binary-encounter-Bethe (BEB) theory on Hartree-Fock orbitals with an ωB97M-V threshold gives gaseous Se(SiMe3)2 (name: bis(trimethylsilyl)selenium) (remark: this method missed its lab check) a total electron ionization (EI) cross-section maximum of 28.0 Å².

binary-encounter-Bethe (BEB) theory on G0W0 levels//ωB97X-D3(BJ) predicts that gaseous As(vinyl) (name: vinylarsenic) (remark: this method missed its lab check) has a total electron ionization (EI) cross-section maximum of 9.56 Å².

binary-encounter-Bethe (BEB) theory on G0W0 levels//ωB97X-D3(BJ) gives gaseous Mo(O)HCl (name: chlorohydridooxomolybdenum) (remark: not checked against measurements) a total electron ionization (EI) cross-section maximum of 10.1 Å² and an electron energy at which the ionization cross section peaks of 76 eV.

binary-encounter-Bethe (BEB) theory on G0W0 levels//ωB97X-D3(BJ) gives gaseous SnH3(NHtBu) (name: (tert-butylamido)trihydridotin) (remark: this method missed its lab check) a total electron ionization (EI) cross-section maximum of 19.6 Å².